crystal & space group & method & remark & ΔE$_f$ [eV/atom] & experiment \\
\hline
KYS2 & P-3m1 & DFT-LDA & - & -2.02 & - \\
MoV2S6 & R-3 & HSE06 hybrid DFT & doubtful: it includes the strain energy of another functional's geometry & -0.78 & - \\
PbTaO3 & Pm-3m & DFT-LDA & - & -2.41 & - \\
Nb2WMoC4 & P3m1 & DFT (PBEsol) & - & -0.22 & - \\
K$_2$YBiS$_4$ & P2/m, monoclinic & HSE06 hybrid DFT & - & -1.48 & - \\
Al$_2$CTe & P$\bar{4}$m2, tetragonal & DFT-LDA & - & -0.05 & - \\
CaLaPdZn & Amm2, orthorhombic & TPSS & doubtful: it includes the strain energy of another functional's geometry & -0.46 & - \\
MgAl$_2$O$_4$ & R3m, rhombohedral & SCAN & doubtful: it includes the strain energy of another functional's geometry & -3.32 & MgAl2O4 (spinel, Fd-3m): formation enthalpy = -2307.8 kJ/mol, or -3.417 eV/atom \\
δ′-NbN & P6$_3$/mmc, hexagonal & RPA@r2SCAN & - & -1.22 & NbN (phase not stated): formation enthalpy = -56.2 kcal/mol, or -1.22 eV/atom (298 K) \\
Pd$_5$Cd & P4/mmm, tetragonal & PET-OMat-S (machine-learned potential) & - & -0.13 & - \\
CaPt2Ge2 & I4/mmm & DFT-LDA & - & -0.76 & - \\
Zr$_3$PdCu$_2$Al$_3$ & P$\bar{6}$2m, hexagonal & DFT (PBEsol) & - & -0.59 & - \\